{"formula": "orthorhombic Pr2LiSe3H", "sg": "Immm", "xc": "MACE-MPA-0 (machine-learned potential)", "formation energy [eV/atom]": -1.43}
{"formula": "monoclinic ZnCdMgO3", "sg": "P21/m", "xc": "HSEsol", "computed smallest direct gap [eV]": 2.700}
{"formula": "triclinic MgCaLi2Br4Cl2", "sg": "P1", "xc": "r2SCAN", "static dielectric constant": 8.6}
{"formula": "SrCaAl2Si2O8F2", "sg": "C2", "case": "-2.25% biaxial strain in the (010) plane, other dimensions held", "xc": "r2SCAN", "energy relative to the unstrained cell [meV/atom]": 11.72, "mean in-plane stress, positive in tension [GPa]": -7.925}
{"formula": "GePb2Te3", "sg": "P-3m1", "case": "at 2 GPa", "xc": "HSE06", "computed band gap [eV]": 0.87}
{"formula": "rhombohedral NaSbTe2", "sg": "R3m", "xc": "PBEsol", "hole mass (harmonic mean over directions) [m_e]": 0.495, "shear modulus (Hill average) [GPa]": 14.12, "Young's modulus (Hill average) [GPa]": 36.85, "elastic constant C11 [GPa]": 56.82, "elastic constant C12 [GPa]": 21.16}
{"formula": "hexagonal Cu3Ta4", "sg": "P6/mmm", "xc": "r2SCAN", "density of states within about 0.4 eV of the Fermi level [states/eV per atom]": 0.774}
{"formula": "orthorhombic CaBaSe6", "sg": "Amm2", "xc": "HSE12s", "hole mass (harmonic mean over directions) [m_e]": 0.497}
{"formula": "monoclinic Sb2STeSe", "sg": "P2/m", "xc": "TPSSh", "remark": "doubtful: it includes the strain energy of another functional's geometry", "energy of mixing from Sb2STe2 and Sb2SSe2 in the R-3m structure [meV/atom]": 4.600}
{"formula": "trigonal Ga3InPSb3", "sg": "P3m1", "xc": "PBEsol", "elastic constant C44 [GPa]": 23.01, "Poisson's ratio (Hill average)": 0.280, "Vickers hardness (empirical estimate) [GPa]": 4.049, "longitudinal speed of sound in a polycrystal [km/s]": 4.036, "transverse speed of sound in a polycrystal [km/s]": 2.232, "elastic Debye temperature [K]": 244.5}
{"formula": "orthorhombic InTi2Hf3", "sg": "Cmmm", "case": "at 1.5 GPa", "xc": "HSE06", "lowest optical phonon at the zone centre (negative if imaginary) [cm⁻¹]": 95.22}
{"formula": "tetragonal AlLiNa2I4", "sg": "I4/mmm", "xc": "HISS+SOC", "computed smallest direct gap [eV]": 1.814, "hole mass (harmonic mean over directions) [m_e]": 0.215, "shear modulus (Hill average) [GPa]": 9.15, "Young's modulus (Hill average) [GPa]": 23.34, "elastic constant C11 [GPa]": 35.22, "elastic constant C12 [GPa]": 6.30}